Simulation summary

With r2SCAN, we obtain for O_i near the interfaces of HfO2 with a SiO2 interlayer on Si(110) (0.4 Å into the Si from interface 1, the upper (110) face of Si against SiO2, bonded to 2 Si at charge 0) (remark: one site in one model; shallow levels aren't counted) a stable charge across the gap of Si of 0.00 e.
With rev-vdW-DF2, we obtain for O(ads) on the Ir (100) facet (oxygen coverage of 1.7 nm⁻², most stable position) (remark: the real surface reconstructs, unlike this one) a largest displacement of a host atom of 0.13 Å and a strain energy of the host lattice of 0.22 eV.
Calculations on the (50-51) twin interface in WC-type TaN with r2SCAN (remark: a lower structure may exist) yield a shortest N-N distance of 2.58 Å, a shortest N-Ta distance of 2.07 Å and a shortest Ta-Ta distance of 2.79 Å.
With r²SCAN+rVV10//rev-vdW-DF2, we obtain for Ru(dmbd)(CO)3 adsorbed on Ru(0001) precovered with 3.8 CO per nm² (1.59 nm² cell, dmbd: 2,3-dimethylbutadiene) (remark: the same calculation in rev-vdW-DF2 missed its lab check on clean surfaces; a ligand is bound by another atom than usual; an adsorbed state may be short-lived) an adsorption energy (negative if bound) of -4.54 eV.
Calculations on the reaction H2S → SH* + H* (dissociative adsorption) on InP(110) clean surface (cell cross-section 1.47 nm² parallel to the surface) with RPBE//r²SCAN+rVV10 (remark: not checked against measurements) yield an adsorption energy before reaction (negative if bound) of -0.33 eV and a reaction energy (from the separated reactants to the product) of -0.61 eV.
Calculations on H bound to the Si vacancy in CoSi2 (No. 225) (H coordination: 1 Si + 2 Co) with r2SCAN yield a Bader charge of H of -0.42 e and a Bader volume of H of 5.2 Å³.
Calculations on vacancy-mediated K diffusion in Nb (No. 229) (substituting for Nb, as a complex with a vacant Nb site) with r2SCAN (remark: not checked against measurements) yield a migration barrier (in all three dimensions) of 1.49 eV, a top of the highest hop in which the guest moves (above the lowest guest-vacancy pair) of 1.49 eV and a solute-vacancy binding energy (positive if they attract) of 1.62 eV.
With r²SCAN molecular dynamics, we obtain for the recoil ejection of HCl from the surface of HfO2(-111) (monoclinic), bare slab with 10.7 HCl per nm² added (HCl given 0.4301 eV along the outward surface normal as one unit, without covalent bonds to the substrate, Cl 2.95 Å beneath the top atom, 1.31 nm² cell, T = 0 K, one MD run) (remark: may be off, as the trajectory didn't conserve energy well) a force pulling the HCl back (at 34.3 fs) of 0.12 eV/Å, a force pulling the HCl back (at 70.3 fs) of 0.09 eV/Å, a force pulling the HCl back (at 107.8 fs) of 0.09 eV/Å, a force pulling the HCl back (at 149.8 fs) of 0.07 eV/Å, a force pulling the HCl back (at 194.8 fs) of 0.06 eV/Å and a force pulling the HCl back (at 241.3 fs) of 0.06 eV/Å.
With ωB97X-D3(BJ), we obtain for the encounter complex of Al(CH3)2Cl and (CH3)3CNH2 in the gas-phase protolysis yielding Al((CH3)3CNH)(CH3)Cl and CH4 (in the singlet electronic state) a H-C distance (bond that the reaction forms) of 3.03 Å and a H-C Mayer bond order (bond that the reaction forms) of 0.00.
With r²SCAN with half a core hole, we obtain for the O atom (of those within 4 Å) whose 1s level changes most at an O vacancy (charge +2) in amorphous InGaZnO4 (remark: such values missed their lab check; a learned potential made the glass; some sites include a lasting rearrangement of the glass) a shift of the centroid of the O K-edge absorption (relative to the same atom without the defect, mean over the 11 sites where it's bonded to 1 In, 1 Ga and 2 Zn) of -0.19 eV.
With rev-vdW-DF2, we obtain for the band of the rock of CH3 bonded to N (the 2nd highest in wavenumber of 3 such; 3 modes per cell) at the reacting site after the step O-H* + Hf(NMe2)4 → O-Hf(NMe2)3* + HNMe2 on Ge(100)-2×1 saturated with one OH and one H per dimer (OH groups aligned on one side of the row) (cell covering 1.3 square nanometres) (remark: not checked against measurements; the product may have lower forms) an infrared intensity (per cell, field normal to the surface) of 2.6 km/mol.
Calculations on a Co-for-Zr substitution (Co_Zr) in m-O2Zr (charge 0, spin 5/2, about C1 symmetry, nucleus: O with 1 Co at 2.14 Å and 2 Zr at 2.26 to 2.29 Å, 2.14 Å from the atom with the most spin) with r²SCAN on HSE06 geometries (remark: in a test radical the isotropic part was over 25% off the all-electron value) yield an isotropic ¹⁷O hyperfine coupling a of -27.9 MHz and an axial ¹⁷O hyperfine coupling b (A∥ = a + 2b) of -21.0 MHz.
With PBEsol, we obtain for Ag-site In impurity at the edge dislocation (b = 1/2⟨110⟩) in Ag (No. 225) (b = 1/2⟨110⟩, line direction ⟨112⟩, slip plane (111), defect spacing of 9.9 Å along the line) (remark: the same calculation in r2SCAN missed its lab check) a binding energy to the dislocation (positive if they attract) of 0.11 eV.
With r2SCAN, we obtain for an H atom (of a hydroxyl; nearest O at 0.983 and 1.87 Å; its O has Ga at 1.87 Å (which has 4 O), In at 2.17 Å (6 O)) at interstitial H (charge +1; as a hydroxyl; nearest metals Ga at 2.3 Å, In at 2.6 Å, In at 2.8 Å, Ga at 3.1 Å and In at 3.2 Å) in amorphous In-Ga-Zn oxide (In:Ga:Zn = 2:1:1) (remark: such values missed their lab check, which had only other elements; a learned potential made the glass; includes a lasting rearrangement of the glass) a quadrupole coupling C_Q of ²H of 0.242 MHz and a field-gradient asymmetry η of 0.09.
With PBEsol, we obtain for the band of the antisymmetric C-H stretch of CH3 bonded to Si (6 modes per cell) at the reacting site before the step O-SiMe3* + InMe3 → O-InMe2* + SiMe4 (earlier: SiMe3(NMe2) binds at O-H and loses NMe2 as HNMe2) on α-cristobalite SiO2(101) with 4.9 single silanols per nm² (1.6 nm² cell) (remark: not checked against measurements; rough, from few k-points) an infrared intensity (per cell, summed over both in-plane directions) of 15 km/mol.
With HSE06, we obtain for a Rh-for-Ga substitution (Rh_Ga) in AlAs8Ga7 (No. 216) (ordered alloy, Wyckoff position 4a, coordinated by 4 As at an average distance of 2.46 Å) (remark: spin-orbit coupling matters here, and is left out; less sure for a partly filled d or f shell; a charge may not be stable) a transition level above valence band (-1/-2) of 1.38 eV and a transition level below conduction band (-1/-2) of 0.10 eV.
With HSE06, we obtain for a P vacancy near the interface of HfO2 on In-terminated InP(001) (2.0 Å into the InP from interface 2, the lower cation-terminated (001) face of InP against HfO2, at a site bonded to 4 In) (remark: one site in one model; includes a wider rearrangement of the stack; this method missed its lab check) a transition level above valence band of InP (+1/0) of 1.15 eV, a transition level below conduction band of InP (+1/0) of 0.17 eV, a transition level above valence band of amorphous HfO2 (+1/0) of 2.69 eV, a transition level below conduction band of amorphous HfO2 (+1/0) of 2.87 eV, a transition level above valence band of InP (0/-1) of 1.18 eV and a transition level below conduction band of InP (0/-1) of 0.14 eV.
With DD-RSH-CAM, we obtain for Fe at an interstitial site (Fe_i) in CN4Si2 (No. 41) (remark: a lower state may be missing; a charge may not be stable; the carriers may be the host's own; a further charge may be stable; this method missed its lab check) a highest stable charge of 3 e and a lowest stable charge of -4 e.
With LAK on r²SCAN geometries, we obtain for an O atom (bonded to 4 Ga; to 3 Ga without the defect; 2.76 Å from the defect) at an O vacancy holding one H (charge -1; as H on metal; the missing O was bonded to 3 Ga; nearest metals Ga at 1.6 Å, Ga at 1.9 Å, Ga at 2.1 Å, Ga at 3.2 Å and Ga at 3.4 Å) in amorphous Ga2O3 (a-Ga2O3) (remark: such values missed their lab check; a learned potential made the glass; metals trap two of the electrons) a quadrupole coupling C_Q of ¹⁷O of 3.82 MHz.
Calculations on a Hf-for-Ge substitution (Hf_Ge) in α-quartz GeO2 (charge state +1, total spin 1/2, approximate point group C1) with r²SCAN on HSE06 geometries yield a net spin on all the Ge atoms of -0.02 electrons, a net spin on all the Hf atoms of -0.02 electrons and a net spin on all the O atoms of 1.04 electrons.
With ωB97M-V//r²SCAN+rVV10, we obtain for the reaction Hf(OH)4* → Hf vacancy + Hf(OH)4(g) at a top Hf atom (originally bonded to 6 F) on (100) HfF4 surface (simulation cell with a 1.52 nm² cross-section parallel to the surface) (remark: not checked against measurements) a desorption energy of the etch product of 4.70 eV.
With r2SCAN, we obtain for lithium interstitial at the 90-degree C-core basal-plane Shockley partial in CSi (No. 186) (4H polytype, Burgers vector 1/3⟨1-100⟩, line along ⟨11-20⟩, glide plane (0001), core structure: glide set, with the single-period reconstruction, one defect per 12.3 Å of line) a distance from Li to its nearest atom (in the bulk, charge +1) of 1.89 Å and a Löwdin charge of Li (in the bulk, charge +1) of 0.79 e.
Calculations on adsorbed CuCl splitting into Cu* and Cl* on the Al-terminated θ-CuAl2 (001) facet precovered with 6.2 C2H5 per nm² (1.46 nm² of surface per periodic cell) with r²SCAN+rVV10//rev-vdW-DF2 (remark: the same calculation in rev-vdW-DF2 missed its lab check on clean surfaces' barriers; the surface itself rearranges; the layer rearranges into a lower form than its reference; an adsorbed atom has sunk below the surface; the layer has a lower arrangement that the search missed) yield a reverse activation barrier from the separately adsorbed products of 1.47 eV.
With r2SCAN, we obtain for an O atom (bonded to 1 In, 1 Ga and 2 Zn; 2.51 Å from the defect) at an O vacancy holding one H (charge -1; as H on metal; the missing O was bonded to 1 In, 1 Ga and 2 Zn; nearest metals Zn at 1.6 Å, Zn at 1.8 Å, Ga at 2.2 Å, In at 2.3 Å and Zn at 2.6 Å) in non-crystalline In–Ga–Zn oxide with [In]:[Ga]:[Zn] = 1:3:6 (remark: such values missed their lab check; a learned potential made the glass; it may ionize in a larger cell; metals trap two of the electrons, and in HSE06 such forms are almost never as stable as charge +1) a quadrupole coupling C_Q of ¹⁷O of 2.83 MHz and a field-gradient asymmetry η of 0.54.